First-principles data

Crystal & Case & Theory & Remark & Result \\
\hline
Cu(111) (clean surface) & reaction [C2H2N3]* + Ru(tmm)(CO)3 → [C2H2N3]Ru(tmm)(CO)2* + CO (Ru(tmm)(CO)3 = tricarbonyl(trimethylenemethane)ruthenium) at a full inhibitor layer of 1,2,4-triazole (bound by triazole → C2H2N3* + ½ H2; 5.4 per nm²), less one molecule per cell,, A = 1.48 nm², P = 10 Pa & transition-state theory on rev-vdW-DF2//r2SCAN+rVV10 & not checked against measurements; a spectator ligand has slipped on or left its metal; an unconfirmed saddle; its electronic state is in doubt; the top may be a constrained point on the way into the layer; with estimated vibrations & Arrhenius activation energy Ea with the adsorbed state as initial state, T = 250 °C 1.36 eV; log10 k_fwd (k_fwd in s⁻¹, adsorbed reactant) at 250 °C -0.5; base-10 logarithm of the reverse rate coefficient in s⁻¹ at 250 °C 6.2; base-10 logarithm of the reactive sticking coefficient, 250 °C -15.0 \\
bare TiC(100) & reaction MoOCl4 → MoOCl3* + Cl*, 1.21 nm² cell, gas at 10 Pa & transition-state theory on r2SCAN+rVV10 & this method missed its lab check on sticking probabilities & Arrhenius activation energy Ea with the adsorbed state as initial state, T = 250 °C 0.66 eV; log10(ν / s⁻¹) of the reaction out of the adsorbed state at 250 °C 12.9; log10 k_fwd (k_fwd in s⁻¹, adsorbed reactant) at 250 °C 6.5; base-10 logarithm of the reverse rate coefficient in s⁻¹ at 250 °C 4.9; log10 of the site-normalised forward rate (s⁻¹) at 250 °C, reverse step neglected 4.2 \\